DFT results

Task: estimate the r2SCAN+rVV10 result for Ni3MgB (Pm-3m).
Answer: mass per unit volume 6.31 g/cm3, energy relative to competing phases 80 meV/atom, cohesive energy (E_coh) 4.79 eV per atom and density of states at the Fermi level 0.63 per eV per atom

Task: estimate the r2SCAN result for Li2SiH6 (P4_2/mnm).
Answer: mass per unit volume 1.10 g/cm3 and cohesive energy (E_coh) 2.60 eV per atom